{"compound": "reaction Hf(CH3)Cp2* → HfCp2* + CH3* on Si-terminated HfSi(210) (axes b < c < a)", "method": "r2SCAN+rVV10//rev-vdW-DF2", "remark": "the same calculation in rev-vdW-DF2 missed its lab check", "activation barrier relative to the adsorbed reactant [eV]": 1.09}
{"compound": "decomposition of SiH2I2* to SiHI2* + H* over Co/Si-terminated CoSi(100) in the presence of coadsorbed CH2CHCH2 (3.4 nm⁻²)", "system": "slab area 1.17 × 10⁻¹⁴ cm² per cell", "method": "r2SCAN+rVV10//rev-vdW-DF2", "remark": "not checked against measurements; the layer rearranges into a higher form than its reference, and a lower one may exist; it may split as it lands; the slab's lower magnetic state isn't used", "energy change of the surface reaction, each species adsorbed on its own [eV]": -0.05}
{"compound": "TiN(111), with a full layer of NH in the places of the next N", "system": "C atom (in C6H18N3Ti; bonded to 3 H and C; one of 2 alike) of the adsorbed product of the step N-Ti(NEtMe)3* + NH3 → N-Ti(NH2)(NEtMe)2* + HNEtMe (earlier: Ti(NEtMe)4 binds at N-H and loses NEtMe as HNEtMe), coverage 1.08 per nm²", "method": "r2SCAN+rVV10", "remark": "an idealized termination; the product may have lower forms", "d_C-H [Å]": 1.09, "d(C–C) [Å]": 1.53, "Δz above the uppermost heavy atom of the adsorbate-free surface [Å]": 4.7}
{"compound": "PH3 adsorbed on bare TaC(100)", "system": "coverage 0.78 per nm², intact", "method": "RPBE", "shortest P_ads–Ta_surf bond distance [Å]": 2.67}
{"compound": "(110) face of bare tungsten", "system": "ordered monolayer of the carboxylic acid C12H24O3 (R-COOH → RCOO* + ½ H2, R = 11-hydroxyundecyl)", "method": "BEEF-vdW on rev-vdW-DF2 geometries", "remark": "this kind of calculation missed its lab check; at one density or more, a carboxylate has bent over, and binds through its carbon too", "grafting density σ with minimum energy per molecule (σ = 3.54, 4.04 or 4.72) [molecules/nm²]": 4.04}
{"compound": "adsorbed SiH3N(CH3)2 splitting into adsorbed N(CH3)2 and adsorbed SiH3 on the Si-terminated (111) facet of CoSi2, precovered with 3.6 CO nm⁻²", "system": "slab area 1.12 × 10⁻¹⁴ cm² per cell", "method": "r2SCAN+rVV10//rev-vdW-DF2", "remark": "the same calculation in rev-vdW-DF2 missed its lab check on clean surfaces' barriers; a lower path may have been missed", "activation barrier relative to the adsorbed reactant [eV]": 0.67}
{"compound": "amorphous indium zinc oxide with an atomic In:Zn ratio of 1:2", "system": "Zn atom (bonded to 5 O; to 4 O without the defect; 2.62 Å from the defect) at interstitial H (charge -1; as a hydroxyl; nearest metals Zn at 2.2 Å, Zn at 2.5 Å, Zn at 2.6 Å, In at 2.8 Å and In at 2.9 Å)", "method": "HSE06 on r2SCAN geometries", "remark": "such values missed their lab check; a learned potential made the glass; it may ionize in a larger cell; metals trap two of the electrons, and in HSE06 such forms are almost never as stable as charge +1", "C_Q (e²qQ/h) of ⁶⁷Zn [MHz]": 16.0}
{"compound": "amorphous In-Ga-Zn-O (In:Ga:Zn = 3:2:1)", "system": "Ga atom (neighbours O at 1.81, 1.83, 1.87 and 1.99 Å; nearest metal In at 3.04 Å), quenched, defect-free, sample ID 3", "method": "r2SCAN", "remark": "not checked against measurements; a learned potential made the glass", "Ga 1s binding energy shift in the initial-state approximation, relative to the Ga mean in the pristine film [eV]": 0.34}
{"compound": "amorphous Ta2O5 surface with an OH density of 4.7 nm⁻²", "system": "reaction O-H* + O-Ti(OiPr)3* → (O)2Ti(OiPr)2* + iPrOH (later ligand exchange; following O-H* + Ti(OiPr)4 → O-Ti(OiPr)3* + iPrOH; the grafted Ti is bonded to two O and one OH of the surface), slab model with a 1.27 nm² lateral cell", "method": "RPBE//r2SCAN+rVV10", "remark": "r2SCAN+rVV10 missed its lab check on barriers; one patch of a glass that a learned potential made; the path ends above the lowest product, and the step's own rise may be far lower", "energetic span δE, max(Ej − Ei) with state j after state i, desorption included [eV]": 0.62}
{"compound": "AlH3(N(CH3)3) adsorbed on Al-terminated RuAl(100) precovered with 2.5 (EtCp) per nm²", "system": "slab area 1.61 × 10⁻¹⁴ cm² per cell", "method": "RPBE//rev-vdW-DF2", "remark": "the same calculation in rev-vdW-DF2 missed its lab check on clean surfaces; the layer rearranges into a higher form than its reference, and a lower one may exist; the search may have missed a lower arrangement of the layer; the clean surface's cell may differ in width", "change in E_ads with respect to the pristine surface (positive = less strongly bound) [eV]": 1.72}
{"compound": "reaction SiH3CH3* → CH3* + SiH3* on Si-terminated IrSi(011) (axes b < a < c) precovered with 2.5 CH2CHCH2 per nm²", "system": "slab area 1.57 × 10⁻¹⁴ cm² per cell", "method": "RPBE//rev-vdW-DF2", "remark": "the reactant is unbound in this method, so this means little", "activation barrier relative to the adsorbed reactant [eV]": 2.72}
{"compound": "amorphous In-Ga-Zn-O (In:Ga:Zn = 10:1:1)", "system": "nearest metal to an H on metal at an O vacancy holding two H (charge 0)", "method": "LAK on r2SCAN geometries", "remark": "such values missed their lab check, which had only other elements; a learned potential made the glass; some sites include a lasting rearrangement of the glass", "¹¹⁵In C_Q magnitude (mean of 10 In sites) [MHz]": 210, "¹¹⁵In C_Q magnitude (min. of 10 In sites) [MHz]": 76, "maximum magnitude of the ¹¹⁵In quadrupolar coupling constant C_Q over 10 In sites [MHz]": 389, "spread (1 s.d.) in the absolute value of the nuclear quadrupole coupling constant C_Q of ¹¹⁵In among 10 sites where the atom is indium [MHz]": 97, "average absolute quadrupolar coupling constant C_Q of In-115, 3 sites bonded to 4 O and 1 H [MHz]": 278, "average absolute quadrupolar coupling constant C_Q of In-115, 5 sites bonded to 5 O and 1 H [MHz]": 182}
{"compound": "SiO2 on strained Si0.75Ge0.25(110), lattice-matched in-plane to Si", "system": "Si dangling bond (backed by three Si, a centre of the Pb family) near the interface, 0.9 Å into the Si0.75Ge0.25 from interface 1, total charge 0, reaction: Si• + H2 → Si-H + H", "method": "r2SCAN", "remark": "one path at one site in one model; the same calculation in HSE06 missed its lab check", "ΔE of reaction, isolated reactants to isolated products [eV]": 1.23}
{"compound": "an extra Nb atom in amorphous Cu50Ta50", "system": "relaxed from the largest voids, mean over sites", "method": "PBEsol on r2SCAN geometries", "remark": "the same calculation in r2SCAN missed its lab check; a learned potential made the glass; some hops end in hardly any well; single hops understate the barrier to diffusion", "lowest barrier for a single hop [eV]": 1.37}
{"compound": "wurtzite-phase Al0.67Sc0.33N (0001) layer between two grounded Ti-terminated TiN (111) contacts", "system": "8 cation planes thick, ordered alloy with zigzag chains of the rarer cation, rock-salt TiN strained to fit the film, abrupt single-domain model, with Sc in place of all the outermost cations at its top interface, at the bottom electrode", "method": "RPBE on r2SCAN+rVV10 geometries", "remark": "the same calculation in r2SCAN+rVV10 missed its lab check; the electrode is strained by up to 5.6%; carriers spilled into the film in r2SCAN+rVV10, so barriers and fields reflect a pinned band edge, not the interface; includes any change in the interface's bonding", "electron barrier change ΔΦn upon polarization switching (away from the electrode minus toward it) [eV]": -1.25}
{"compound": "clean (110) surface of copper", "system": "O atom (in C6H5CoO; bonded to C) of the adsorbed product of the step CoCp(CO)2 → Co(C5H5)(CO)* + CO*, adsorbed at a surface density of 0.93 × 10¹⁴ per cm²", "method": "RPBE ΔSCF on r2SCAN+rVV10 geometries", "remark": "its lab check passed, but had no case like this; the product may have lower forms", "EB(O 1s) (EF = 0, calibrated to one experimental line) [eV]": 531.20}